First-principles data

With transition-state theory on r2SCAN+rVV10, we obtain for tricarbonyl(trimethylenemethane)ruthenium adsorbed on a full inhibitor layer of bis(dimethylamino)dimethylsilane (bound by SiMe2(NMe2)2 → SiC4H12N* + C2H6N*; 1.1 per nm²) on pristine (100) surface of TiN (1.78 nm² cell, gas at 10 Pa) (remark: not checked against measurements; its electronic state is in doubt; with estimated vibrations) a log10 of the equilibrium fractional coverage by the intact molecule, ignoring reactions (250 °C) of -6.1.
With transition-state theory on r2SCAN+rVV10, we obtain for bis(ethylcyclopentadienyl)ruthenium adsorbed on a full inhibitor layer of acetic acid (bound by AcOH + OH* → C2H3O2* + H2O; 5.7 per nm²), less one molecule per cell, on wurtzite CoO(0001) with 5.7 bridging OH per nm² (a model of native cobalt oxide) (1.40 nm² cell, gas at 10 Pa) (remark: not checked against measurements; with estimated vibrations) a log10 of the equilibrium fractional coverage by the intact molecule, ignoring reactions (250 °C) of -7.1.
Calculations on AlCl3 adsorbed on a full inhibitor layer of aniline (bound by aniline → C6H6N* + ½ H2; 2.0 per nm²) on clean tungsten (110) surface (1.48 nm² cell, gas at 10 Pa) with transition-state theory on optB88-vdW//r2SCAN+rVV10 (remark: not checked against measurements; with estimated vibrations) yield a log10 of the equilibrium fractional coverage by the intact molecule, ignoring reactions (250 °C) of 0.0.
Calculations on MoCl5 adsorbed on a full inhibitor layer of 2,2,6,6-tetramethyl-3,5-heptanedione (enol) (bound by Hthd → C11H19O2* + ½ H2; 1.3 per nm²), less one molecule per cell, on clean molybdenum (110) surface (1.54 nm² cell, gas at 10 Pa) with transition-state theory on r2SCAN+rVV10 (remark: not checked against measurements; with estimated vibrations) yield a log10 of the equilibrium fractional coverage by the intact molecule, ignoring reactions (400 °C) of 0.0.
Calculations on (cyclopentadienyl)tris(dimethylamido)hafnium adsorbed on a full inhibitor layer of 1,3-dimethylimidazol-2-ylidene (bound by IMe → C5H7N2* + ½ H2; 3.8 per nm²), less one molecule per cell, on bare Ru(0001) (1.57 nm² cell, gas at 10 Pa) with transition-state theory on r2SCAN+rVV10 (remark: not checked against measurements; with estimated vibrations) yield a log10 of the equilibrium fractional coverage by the intact molecule, ignoring reactions (250 °C) of -5.0.
Calculations on bis(tert-butylimido)bis(dimethylamido)molybdenum adsorbed on a full inhibitor layer of acetic acid (bound by AcOH + NH2* → C2H3O2* + NH3; 4.3 per nm²) on amorphous Si3N4 film surface with NH2 and NH site densities of 4.3 and 4.3 nm⁻², respectively (1.16 nm² cell, gas at 10 Pa) with transition-state theory on optB88-vdW//r2SCAN+rVV10 (remark: not checked against measurements; crowded by its periodic images; one patch of a glass that a learned potential made; the slab has a lower form; with estimated vibrations) yield a log10 of the equilibrium fractional coverage by the intact molecule, ignoring reactions (250 °C) of -4.4.
Calculations on tetrakis(dimethylamido)hafnium adsorbed on a full inhibitor layer of acetylacetone (enol) (bound by Hacac + OH* → C5H7O2* + H2O; 3.0 per nm²) on hydroxylated m-ZrO2(-111), bridging OH coverage 4.5 nm⁻² (1.33 nm² cell, gas at 10 Pa) with transition-state theory on r2SCAN+rVV10 (remark: not checked against measurements; with estimated vibrations) yield a log10 of the equilibrium fractional coverage by the intact molecule, ignoring reactions (250 °C) of -10.2.
Calculations on MoO2Cl2 adsorbed on a full inhibitor layer of bis(dimethylamino)dimethylsilane (bound by SiMe2(NMe2)2 + H* → SiC4H12N* + C2H7N; 2.1 per nm²), less one molecule per cell, on a-SiO2 slab with 4.1 surface OH per nm² (1.45 nm² cell, gas at 10 Pa) with transition-state theory on r2SCAN+rVV10 (remark: not checked against measurements; a better pose may have been missed; one patch of a glass that a learned potential made; the reference layer relaxed to a lower form; the slab has a lower form; with estimated vibrations) yield a log10 of the equilibrium fractional coverage by the intact molecule, ignoring reactions (400 °C) of -8.5.
Calculations on MoO2Cl2 adsorbed on a full inhibitor layer of aniline (bound by aniline + OH* → C6H6N* + H2O; 2.7 per nm²) on a-TiO2 slab with 4.1 surface OH per nm² (1.46 nm² cell, gas at 10 Pa) with transition-state theory on optB88-vdW//r2SCAN+rVV10 (remark: not checked against measurements; one patch of a glass that a learned potential made; with estimated vibrations) yield a log10 of the equilibrium fractional coverage by the intact molecule, ignoring reactions (400 °C) of -2.4.
Calculations on PCl3 adsorbed on Ge(100)-(2×1):H with one H per dimer atom (1.28 nm² cell, gas at 10 Pa) with transition-state theory on rev-vdW-DF2//r2SCAN+rVV10 (remark: not checked against measurements) yield a log10 of the equilibrium fractional coverage by the intact molecule, ignoring reactions (250 °C) of -10.2.
Calculations on tricarbonyl(trimethylenemethane)ruthenium adsorbed on a full inhibitor layer of ethanol (bound by EtOH + OH* → C2H5O* + H2O; 5.4 per nm²), less one molecule per cell, on amorphous Al2O3 with 7.2 OH per nm² (1.11 nm² cell, gas at 10 Pa) with transition-state theory on r2SCAN+rVV10 (remark: not checked against measurements; one patch of a glass that a learned potential made; the slab has a lower form; with estimated vibrations) yield a log10 of the equilibrium fractional coverage by the intact molecule, ignoring reactions (250 °C) of -7.2.
With transition-state theory on r2SCAN+rVV10, we obtain for H2O adsorbed on a full inhibitor layer of hexamethyldisilazane (bound by SiMe3(NHSiMe3) + H* → SiC3H9* + SiC3H11N; 2.5 per nm²) on a-HfO2 slab with 6.7 surface OH per nm² (1.19 nm² cell, gas at 10 Pa) (remark: this method missed its lab check on layers' densities and losses; one patch of a glass that a learned potential made) a log10 of the equilibrium fractional coverage by the intact molecule, ignoring reactions (250 °C) of -3.0.
With transition-state theory on optB88-vdW//r2SCAN+rVV10, we obtain for HfCl4 adsorbed on a full inhibitor layer of acetylacetone (enol) (bound by Hacac → C5H7O2* + H*; 2.6 per nm²) on bare C54-phase TiSi2(001) (1.57 nm² cell, gas at 10 Pa) (remark: not checked against measurements; the slab has a lower form; with estimated vibrations) a log10 of the equilibrium fractional coverage by the intact molecule, ignoring reactions (250 °C) of -9.0.
Calculations on RuO4 adsorbed on a full inhibitor layer of ethanethiol (bound by EtSH → C2H5S* + ½ H2; 6.1 per nm²), less one molecule per cell, on clean copper (111) surface (1.48 nm² cell, gas at 10 Pa) with transition-state theory on optB88-vdW//r2SCAN+rVV10 (remark: not checked against measurements; the inhibitors move aside, over an unknown barrier; with estimated vibrations) yield a log10 of the equilibrium fractional coverage by the intact molecule, ignoring reactions (250 °C) of 0.0.
Calculations on bis(ethylcyclopentadienyl)ruthenium adsorbed on a full inhibitor layer of bis(dimethylamino)dimethylsilane (bound by SiMe2(NMe2)2 + H* → SiC4H12N* + C2H7N; 3.1 per nm²), less one molecule per cell, on a-Ta2O5 slab with 4.7 surface OH per nm² (1.27 nm² cell, gas at 10 Pa) with transition-state theory on r2SCAN+rVV10 (remark: not checked against measurements; one patch of a glass that a learned potential made; the slab has a lower form; with estimated vibrations) yield a log10 of the equilibrium fractional coverage by the intact molecule, ignoring reactions (250 °C) of -7.9.
With transition-state theory on rev-vdW-DF2//r2SCAN+rVV10, we obtain for butanal adsorbed on Cu2O(100) with 5.6 bridging OH per nm² (a model of copper's native oxide) (1.43 nm² cell, gas at 10 Pa) (remark: not checked against measurements) a log10 of the equilibrium fractional coverage by the intact molecule, ignoring reactions (250 °C) of -7.4.